First-principles data

Cu2CdSiS3Se (Cm), (010) surface, 3.9 Å film / DFT-PBEsol / computed direct band gap: 1.951 eV
HfPt₃S₈ (C2/m), sheet, 2 layers / HSE06+D3 / computed direct band gap: 2.010 eV / directional harmonic mean hole mass ⟨1/mh*⟩⁻¹: 1.539 mₑ
LaZnPO (P4/nmm), (101) surface plane, 7.3 Å film / DFT-PBEsol / computed direct band gap: 1.081 eV; vs observed: bulk LaZnPO (P4/nmm): band gap 1.5 eV (approximate)
Ca₂HgI₄ (R3̄m), sheet, 1 layer / r2SCAN+rVV10 / computed direct band gap: 3.623 eV
YAlCO (P6₃mc) / DFT-HSE06 / computed direct band gap: 3.135 eV / directional harmonic mean hole mass ⟨1/mh*⟩⁻¹: 0.597 mₑ
LaYCu₂O₄ (P3̄m1), (112̄0) surface plane, 5.5 Å film / DFT-HSE06 / computed direct band gap: 3.091 eV
ordered Sr₀.₅Ca₀.₅CuP (P3̄m1), (112̄0) surface plane, 4.0 Å film / DFT-PBEsol / computed direct band gap: 1.026 eV
ordered AlP₀.₂₅As₀.₂₅Sb₀.₅ (P3m1), (112̄0) surface plane, 4.1 Å film / HISS / computed direct band gap: 2.762 eV